DFT results

When the etch step (*Ge)(*GeH)2GeCl + HF(g) → (*Ge)(*GeH)GeClF + *GeH2 (HF breaking the Ge-Ge chain bond) on Ge(110) with a single hydrogen atom chemisorbed on each first-layer germanium atom (in-plane cell area of 1.36 nm²) is calculated with HSE06-D3(BJ)//r²SCAN+rVV10 with a ωB97M-V cluster correction (remark: r2SCAN+rVV10 missed its lab check on barriers), the energy barrier from the adsorbed reactants to the transition state is 2.66 eV, the transition-state energy relative to the separated reactants is 2.38 eV and the reverse activation energy is 1.42 eV. When the etch step (*Si)GeH3 + *Ge-H → *Si + *Ge + GeH4(g) (GeH4 leaving, with a neighbour's H; once the site has reacted with 2 H2) on Si0.5Ge0.5(100)-2×1 with one H saturating the dangling bond of each dimer atom (initial d(Ge-H) = 1.53, 1.53, 1.54 Å and d(Ge-Si) = 2.40 Å at the reacting Ge, 2.40 Å bond broken, cell area 1.22 nm²) is calculated with r²SCAN+rVV10 (remark: this method missed its lab check on barriers; one random arrangement of the alloy), the ΔE‡ is 1.73 eV. We ran HSE06-D3(BJ)//r²SCAN+rVV10 on the etch step (*O)3Si(OH) + H2O(g) → (*O)2Si(OH)2 + *OH (H2O breaking the Si-O back bond) on non-crystalline SiO2 with free OH at an areal density of 1.4 nm⁻² (initial d(Si-O) = 1.62, 1.63, 1.65, 1.66 Å at the reacting Si, 1.66 Å bond broken, cell area 1.45 nm²) (remark: r2SCAN+rVV10 missed its lab check on barriers; one patch of a glass that a learned potential made; one site of one small amorphous model; the surface is metastable, as it has a lower form) and found that its energy barrier from the adsorbed reactants to the transition state is 0.62 eV, its transition-state energy relative to the separated reactants is -0.07 eV and its reverse activation energy is 1.65 eV. We ran rev-vdW-DF2//r²SCAN+rVV10 on the reaction O-H* + (O)2MoCl3* → (O)3MoCl2* + HCl (later ligand exchange; following O-H* + MoCl5 → O-MoCl4* + HCl and then O-H* + O-MoCl4* → (O)2MoCl3* + HCl; the grafted Mo is bonded to two O and one OH of the surface) on (0001)-oriented α-Al2O3 with a hydroxylated surface, 15.3 bridge-bonded OH per nm² (surface supercell of 1.37 nm²) (remark: r2SCAN+rVV10 missed its lab check on barriers; a higher saddle may lie on the way) and found that its barrier height is 0.58 eV, its reverse barrier from the adsorbed products is 0.06 eV and its overall activation energy, largest rise from any state to a later one, with desorption included is 1.01 eV. We ran ωB97M-V//r²SCAN+rVV10 on the ligand transfer F* + TiCl4 → Cl* + TiFCl3, which hands Cl to a top Hf atom (originally bonded to 6 F) on a-HfF4 (cell area 1.39 nm²) (remark: r2SCAN+rVV10 missed its lab check on barriers; a higher saddle may lie on the way; a lower path may exist; one site of one small amorphous model) and found that its intrinsic activation energy (relative to the adsorbed reactant) is 0.10 eV, its transition-state energy relative to the separated reactants is -0.78 eV and its reverse barrier from the adsorbed products is 0.07 eV. We ran HSE06-D3(BJ)//r²SCAN+rVV10 on the reaction CoCp(CO)2 → Co(C5H5)(CO)* + CO (neutral ligand's displacement) on NH2/NH-terminated β-Si3N4(0001) (6.0 NH2 nm⁻², 6.0 NH nm⁻²) (surface supercell of 1.50 nm²) (remark: not checked against measurements; a spin crossing wasn't calculated; its electronic state is in doubt) and found that its activation barrier from the adsorbed state is 1.27 eV, its transition-state energy relative to the separated reactants is 0.69 eV and its reverse barrier from the adsorbed products is 0.28 eV. We ran HSE06-D3(BJ)//r²SCAN+rVV10 on the reaction SiH3* → SiH2* + H* (decomposition of an adsorbed fragment; the group's H moves to a surface Ga atom that is three or more bonds from its site, and its Si atom bonds to a surface N atom that is two bonds from its site) at two bonded surface atoms (Ga-H and N-SiH3) on otherwise unpassivated GaN(10-10) surface (surface supercell of 1.32 nm²) (remark: r2SCAN+rVV10 missed its lab check on barriers) and found that its barrier height is 1.36 eV and its reverse activation energy is 0.73 eV. We ran HSE06-D3(BJ)//r²SCAN+rVV10 on the etch step *In + *PH2 + HBr(g) → *In-Br + PH3(g) (HBr turning PH2 into PH3; once the site has reacted with 2 HBr) on (110)-oriented InP with a clean surface (cell area 1.47 nm²) (remark: not checked against measurements; a lower path may exist; the reference surface relaxed to a lower form) and found that its intrinsic activation energy (relative to the adsorbed reactant) is 0.17 eV, its transition-state energy relative to the separated reactants is -0.25 eV and its reverse barrier from the adsorbed products is 1.66 eV.